Computed values

| formula | space group | case | theory | remark | result |
|---|---|---|---|---|---|
| monoclinic In₇PdAg₈Te₈Se₈ | #5 | - | r2SCAN+rVV10 | - | ΔE_f -0.3 eV atom⁻¹ |
| tetragonal GaIn₂P₃ | #119 | - | the study of doping limits (r2SCAN, against HSE06's band edges) | - | E_C − E_F at the n-type doping limit -0.54 eV; p-type doping limit above the VBM -0.55 eV |
| monoclinic Lu₂Ge₂O₇ | #12 | - | DFT-LDA | - | bulk modulus 145 GPa |
| trigonal NiScLaP₂ (101̄4) surface | #164 | NM calculation | r²SCAN | - | E_surf 1.3 J m⁻² |
| monoclinic MoTaCa₂O₆ (101) surface | #11 | - | r²SCAN | may be polar | E_surf 1.5 J m⁻² |
| ZrCu6Si2 | P4/mmm | (103) surface | RPBE | - | work function 4.1 eV |
| orthorhombic Ga₄Cu₄Ti₃ | #71 | - | r²SCAN | - | bulk modulus 135 GPa |
| orthorhombic CuCoCe₂Ge₄ (001) surface | #38 | - | RPBE | on the first side of (001), C next to Ce and Ge, O to Ce | DFT-RPBE CO₂ dissociation barrier starting from the gas-phase molecule 0.414 eV |